DFT results

We ran r2SCAN + SOC + Boltzmann transport with a constant mean free path on AuBa (Pnma) (structure optimized with r2SCAN, axes chosen so that a > c > b) (remark: the same calculation in r2SCAN missed its lab check; the mean Hall coefficient's sign depends on the scattering that is assumed) and found that its initial slope dρ_H/dB of the ordinary Hall resistivity for B ∥ a at 295 K (negative if electron-like) is -2.00 ×10⁻¹⁰ m³/C, its ordinary Hall coefficient for B ∥ b and ω_cτ ≪ 1 at 295 K (R_H < 0 for electrons) is -8.46 ×10⁻¹⁰ m³/C, its ordinary weak-field Hall coefficient at 295 K with the field along the c axis (negative for electron-like carriers) is 1.67 ×10⁻¹⁰ m³/C and its directional mean of the ordinary Hall coefficient for ω_cτ ≪ 1 at 295 K (R_H < 0 for electrons) is -2.93 ×10⁻¹⁰ m³/C.

When Ir3Lu2Si5 (Ibam) (r2SCAN-relaxed structure, c < a < b) is calculated with r2SCAN + SOC + Boltzmann transport with a constant mean free path (remark: the same calculation in r2SCAN missed its lab check), the initial slope dρ_H/dB of the ordinary Hall resistivity for B ∥ a at 295 K (negative if electron-like) is 12.5 ×10⁻¹⁰ m³/C, the ordinary Hall coefficient for B ∥ b and ω_cτ ≪ 1 at 295 K (R_H < 0 for electrons) is -0.063 ×10⁻¹⁰ m³/C, the ordinary weak-field Hall coefficient at 295 K with the field along the c axis (negative for electron-like carriers) is 5.59 ×10⁻¹⁰ m³/C and the directional mean of the ordinary Hall coefficient for ω_cτ ≪ 1 at 295 K (R_H < 0 for electrons) is 6.01 ×10⁻¹⁰ m³/C.

We ran r2SCAN + SOC + Boltzmann transport with a constant mean free path on Ga4NiLu (Cmcm) (structure optimized with r2SCAN, axes chosen so that b > c > a) (remark: the same calculation in r2SCAN missed its lab check; so anisotropic that a polycrystal's value can lie far from the mean) and found that its initial slope dρ_H/dB of the ordinary Hall resistivity for B ∥ a at 295 K (negative if electron-like) is 1.12 ×10⁻¹⁰ m³/C, its ordinary Hall coefficient for B ∥ b and ω_cτ ≪ 1 at 295 K (R_H < 0 for electrons) is 3.23 ×10⁻¹⁰ m³/C, its ordinary weak-field Hall coefficient at 295 K with the field along the c axis (negative for electron-like carriers) is 2.55 ×10⁻¹⁰ m³/C and its directional mean of the ordinary Hall coefficient for ω_cτ ≪ 1 at 295 K (R_H < 0 for electrons) is 2.30 ×10⁻¹⁰ m³/C.

When GaSc3C (Pm-3m) (DFT-r2SCAN optimised crystal structure) is calculated with r2SCAN + Boltzmann transport with a constant mean free path (remark: this method missed its lab check; its Fermi surface is small, so slight doping could change this greatly), the 295 K ordinary Hall coeff. (low field, − for electrons, + for holes) is -156 ×10⁻¹⁰ m³/C.

We ran HSE06 + Boltzmann transport with a constant mean free path on eta-Zn2Mg (DFT-r2SCAN optimised crystal structure) (remark: the same calculation in r2SCAN missed its lab check; a component's sign depends on the scattering that is assumed) and found that its initial slope dρ_H/dB of the ordinary Hall resistivity for B ∥ a at 295 K (negative if electron-like) is 5.72 ×10⁻¹⁰ m³/C, its ordinary weak-field Hall coefficient at 295 K with the field along the c axis (negative for electron-like carriers) is -1.75 ×10⁻¹⁰ m³/C and its directional mean of the ordinary Hall coefficient for ω_cτ ≪ 1 at 295 K (R_H < 0 for electrons) is 3.23 ×10⁻¹⁰ m³/C.

When AlB2-type YB2 is calculated with PBEsol + Boltzmann transport with electron-phonon scattering (remark: the same calculation in r2SCAN missed its lab check on Hall coefficients for a constant mean free path; the functionals disagree on the Hall coefficient's sign), the initial slope dρ_H/dB of the ordinary Hall resistivity for B ∥ a at 295 K (negative if electron-like) is 0.652 ×10⁻¹⁰ m³/C, the ordinary weak-field Hall coefficient at 295 K with the field along the c axis (negative for electron-like carriers) is -1.09 ×10⁻¹⁰ m³/C and the directional mean of the ordinary Hall coefficient for ω_cτ ≪ 1 at 295 K (R_H < 0 for electrons) is 0.072 ×10⁻¹⁰ m³/C.

We ran HSE06 + Boltzmann transport with a constant mean free path on Hf2Si (I4/mcm) (DFT-r2SCAN optimised crystal structure) (remark: the same calculation in r2SCAN missed its lab check; a component's sign depends on the scattering that is assumed; so anisotropic that a polycrystal's value can lie far from the mean) and found that its initial slope dρ_H/dB of the ordinary Hall resistivity for B ∥ a at 295 K (negative if electron-like) is -2.22 ×10⁻¹⁰ m³/C, its ordinary weak-field Hall coefficient at 295 K with the field along the c axis (negative for electron-like carriers) is 18.9 ×10⁻¹⁰ m³/C and its directional mean of the ordinary Hall coefficient for ω_cτ ≪ 1 at 295 K (R_H < 0 for electrons) is 4.81 ×10⁻¹⁰ m³/C.

When LaNiBN (P4/nmm) (r2SCAN structure) is calculated with LAK + Boltzmann transport with a constant relaxation time (remark: the same calculation in r2SCAN missed its lab check on Hall coefficients for a constant mean free path), the initial slope dρ_H/dB of the ordinary Hall resistivity for B ∥ a at 295 K (negative if electron-like) is -2.04 ×10⁻¹⁰ m³/C, the ordinary weak-field Hall coefficient at 295 K with the field along the c axis (negative for electron-like carriers) is -0.626 ×10⁻¹⁰ m³/C and the directional mean of the ordinary Hall coefficient for ω_cτ ≪ 1 at 295 K (R_H < 0 for electrons) is -1.57 ×10⁻¹⁰ m³/C.

When PdBaSi3 (I4mm) (DFT-r2SCAN optimised crystal structure) is calculated with r2SCAN + Boltzmann transport with a constant mean free path (remark: this method missed its lab check; the bands' parts of the mean Hall coefficient nearly cancel, so unequal scattering could change even its sign), the initial slope dρ_H/dB of the ordinary Hall resistivity for B ∥ a at 295 K (negative if electron-like) is 0.223 ×10⁻¹⁰ m³/C, the ordinary weak-field Hall coefficient at 295 K with the field along the c axis (negative for electron-like carriers) is 0.801 ×10⁻¹⁰ m³/C and the directional mean of the ordinary Hall coefficient for ω_cτ ≪ 1 at 295 K (R_H < 0 for electrons) is 0.415 ×10⁻¹⁰ m³/C.

When Mo2RuB2 (Pnnm) (r2SCAN structure, axes c < a < b) is calculated with r2SCAN + SOC + Boltzmann transport with a constant mean free path (remark: the same calculation in r2SCAN missed its lab check; the mean Hall coefficient's sign depends on the scattering that is assumed; so anisotropic that a polycrystal's value can lie far from the mean), the initial slope dρ_H/dB of the ordinary Hall resistivity for B ∥ a at 295 K (negative if electron-like) is -1.89 ×10⁻¹⁰ m³/C, the ordinary Hall coefficient for B ∥ b and ω_cτ ≪ 1 at 295 K (R_H < 0 for electrons) is 1.40 ×10⁻¹⁰ m³/C, the ordinary weak-field Hall coefficient at 295 K with the field along the c axis (negative for electron-like carriers) is 0.804 ×10⁻¹⁰ m³/C and the directional mean of the ordinary Hall coefficient for ω_cτ ≪ 1 at 295 K (R_H < 0 for electrons) is 0.105 ×10⁻¹⁰ m³/C.

When In4Li5 (P-3m1) (DFT-r2SCAN optimised crystal structure) is calculated with r2SCAN + SOC + Boltzmann transport with a constant mean free path (remark: the same calculation in r2SCAN missed its lab check), the initial slope dρ_H/dB of the ordinary Hall resistivity for B ∥ a at 295 K (negative if electron-like) is 5.37 ×10⁻¹⁰ m³/C, the ordinary weak-field Hall coefficient at 295 K with the field along the c axis (negative for electron-like carriers) is 12.4 ×10⁻¹⁰ m³/C and the directional mean of the ordinary Hall coefficient for ω_cτ ≪ 1 at 295 K (R_H < 0 for electrons) is 7.72 ×10⁻¹⁰ m³/C.

We ran r2SCAN + SOC + Boltzmann transport with a constant mean free path on PdBaSb2 (Cmcm) (structure optimized with r2SCAN, axes chosen so that b > c > a) (remark: the same calculation in r2SCAN missed its lab check; without dispersion, so weakly bound layers or chains may lie too far apart; so anisotropic that a polycrystal's value can lie far from the mean) and found that its initial slope dρ_H/dB of the ordinary Hall resistivity for B ∥ a at 295 K (negative if electron-like) is -8.33 ×10⁻¹⁰ m³/C, its ordinary Hall coefficient for B ∥ b and ω_cτ ≪ 1 at 295 K (R_H < 0 for electrons) is 3.83 ×10⁻¹⁰ m³/C, its ordinary weak-field Hall coefficient at 295 K with the field along the c axis (negative for electron-like carriers) is 22.4 ×10⁻¹⁰ m³/C and its directional mean of the ordinary Hall coefficient for ω_cτ ≪ 1 at 295 K (R_H < 0 for electrons) is 5.97 ×10⁻¹⁰ m³/C.

When RhHfSi (Pnma) (crystal structure from r2SCAN, cell edges b, a, c in order of increasing length) is calculated with HSE06 + Boltzmann transport with a constant mean free path (remark: the same calculation in r2SCAN missed its lab check; a component's sign depends on the scattering that is assumed), the initial slope dρ_H/dB of the ordinary Hall resistivity for B ∥ a at 295 K (negative if electron-like) is -1.32 ×10⁻¹⁰ m³/C, the ordinary Hall coefficient for B ∥ b and ω_cτ ≪ 1 at 295 K (R_H < 0 for electrons) is 2.38 ×10⁻¹⁰ m³/C, the ordinary weak-field Hall coefficient at 295 K with the field along the c axis (negative for electron-like carriers) is 1.02 ×10⁻¹⁰ m³/C and the directional mean of the ordinary Hall coefficient for ω_cτ ≪ 1 at 295 K (R_H < 0 for electrons) is 0.692 ×10⁻¹⁰ m³/C.

We ran PBEsol + Boltzmann transport with electron-phonon scattering on Li2PdAl (F-43m) (remark: the same calculation in r2SCAN missed its lab check on Hall coefficients for a constant mean free path) and found that its 295 K ordinary Hall coeff. (low field, − for electrons, + for holes) is 0.607 ×10⁻¹⁰ m³/C and its μ_Hall (T = 295 K, e-ph scattering only) is 8.4 cm²/Vs.

When SnNb2C MAX phase (P6_3/mmc) (DFT-r2SCAN optimised crystal structure) is calculated with LAK + Boltzmann transport with a constant mean free path (remark: the same calculation in r2SCAN missed its lab check; a component's sign depends on the scattering that is assumed), the initial slope dρ_H/dB of the ordinary Hall resistivity for B ∥ a at 295 K (negative if electron-like) is -3.80 ×10⁻¹⁰ m³/C, the ordinary weak-field Hall coefficient at 295 K with the field along the c axis (negative for electron-like carriers) is 0.863 ×10⁻¹⁰ m³/C and the directional mean of the ordinary Hall coefficient for ω_cτ ≪ 1 at 295 K (R_H < 0 for electrons) is -2.25 ×10⁻¹⁰ m³/C.

When CoTa2 (I4/mcm) (DFT-r2SCAN optimised crystal structure) is calculated with HSE06 + Boltzmann transport with a constant relaxation time (remark: the same calculation in r2SCAN missed its lab check on Hall coefficients for a constant mean free path), the initial slope dρ_H/dB of the ordinary Hall resistivity for B ∥ a at 295 K (negative if electron-like) is 3.19 ×10⁻¹⁰ m³/C, the ordinary weak-field Hall coefficient at 295 K with the field along the c axis (negative for electron-like carriers) is -0.934 ×10⁻¹⁰ m³/C and the directional mean of the ordinary Hall coefficient for ω_cτ ≪ 1 at 295 K (R_H < 0 for electrons) is 1.81 ×10⁻¹⁰ m³/C.

We ran HSE06 + Boltzmann transport with a constant relaxation time on Sc4BCl6 (Pbam) (r2SCAN-relaxed structure, c < a < b) (remark: the same calculation in r2SCAN missed its lab check on Hall coefficients for a constant mean free path; so anisotropic that a polycrystal's value can lie far from the mean) and found that its initial slope dρ_H/dB of the ordinary Hall resistivity for B ∥ a at 295 K (negative if electron-like) is -16.4 ×10⁻¹⁰ m³/C, its ordinary Hall coefficient for B ∥ b and ω_cτ ≪ 1 at 295 K (R_H < 0 for electrons) is -16.6 ×10⁻¹⁰ m³/C, its ordinary weak-field Hall coefficient at 295 K with the field along the c axis (negative for electron-like carriers) is -306 ×10⁻¹⁰ m³/C and its directional mean of the ordinary Hall coefficient for ω_cτ ≪ 1 at 295 K (R_H < 0 for electrons) is -113 ×10⁻¹⁰ m³/C.

When BaRh2Si2 (P21/c) (r2SCAN structure, axes b < c < a) is calculated with r2SCAN + Boltzmann transport with a constant mean free path (remark: this method missed its lab check; the mean Hall coefficient's sign depends on the scattering that is assumed; the bands' parts of the mean Hall coefficient nearly cancel, so unequal scattering could change even its sign; so anisotropic that a polycrystal's value can lie far from the mean), the directional mean of the ordinary Hall coefficient for ω_cτ ≪ 1 at 295 K (R_H < 0 for electrons) is 0.353 ×10⁻¹⁰ m³/C.

When Be17Nb2 (R-3m) (DFT-r2SCAN optimised crystal structure) is calculated with PBEsol + Boltzmann transport with a constant relaxation time (remark: the same calculation in r2SCAN missed its lab check on Hall coefficients for a constant mean free path), the initial slope dρ_H/dB of the ordinary Hall resistivity for B ∥ a at 295 K (negative if electron-like) is 4.93 ×10⁻¹⁰ m³/C, the ordinary weak-field Hall coefficient at 295 K with the field along the c axis (negative for electron-like carriers) is 1.17 ×10⁻¹⁰ m³/C and the directional mean of the ordinary Hall coefficient for ω_cτ ≪ 1 at 295 K (R_H < 0 for electrons) is 3.67 ×10⁻¹⁰ m³/C.

When La7Rh3 (P63mc) (r2SCAN structure) is calculated with HSE06 + Boltzmann transport with a constant mean free path (remark: the same calculation in r2SCAN missed its lab check), the initial slope dρ_H/dB of the ordinary Hall resistivity for B ∥ a at 295 K (negative if electron-like) is 2.68 ×10⁻¹⁰ m³/C, the ordinary weak-field Hall coefficient at 295 K with the field along the c axis (negative for electron-like carriers) is 12.1 ×10⁻¹⁰ m³/C and the directional mean of the ordinary Hall coefficient for ω_cτ ≪ 1 at 295 K (R_H < 0 for electrons) is 5.82 ×10⁻¹⁰ m³/C.

When YB12 (Fm-3m) (DFT-r2SCAN optimised crystal structure) is calculated with r2SCAN + Boltzmann transport with a constant mean free path (remark: this method missed its lab check), the 295 K ordinary Hall coeff. (low field, − for electrons, + for holes) is -4.75 ×10⁻¹⁰ m³/C.

When Be5Pd (F-43m) (DFT-r2SCAN optimised crystal structure) is calculated with PBEsol + Boltzmann transport with a constant mean free path (remark: the same calculation in r2SCAN missed its lab check), the 295 K ordinary Hall coeff. (low field, − for electrons, + for holes) is 8.44 ×10⁻¹⁰ m³/C.

When AlBaGe (P-6m2) (DFT-r2SCAN optimised crystal structure) is calculated with HSE06 + Boltzmann transport with a constant mean free path (remark: the same calculation in r2SCAN missed its lab check; the lattice has imaginary phonons at 295 K in one or more functionals; so anisotropic that a polycrystal's value can lie far from the mean), the initial slope dρ_H/dB of the ordinary Hall resistivity for B ∥ a at 295 K (negative if electron-like) is 2.70 ×10⁻¹⁰ m³/C, the ordinary weak-field Hall coefficient at 295 K with the field along the c axis (negative for electron-like carriers) is -3.16 ×10⁻¹⁰ m³/C and the directional mean of the ordinary Hall coefficient for ω_cτ ≪ 1 at 295 K (R_H < 0 for electrons) is 0.747 ×10⁻¹⁰ m³/C.

We ran LAK + Boltzmann transport with a constant mean free path on B2 AlIr (DFT-r2SCAN optimised crystal structure) (remark: the same calculation in r2SCAN missed its lab check; the mean Hall coefficient's sign depends on the scattering that is assumed) and found that its 295 K ordinary Hall coeff. (low field, − for electrons, + for holes) is -4.67 ×10⁻¹⁰ m³/C.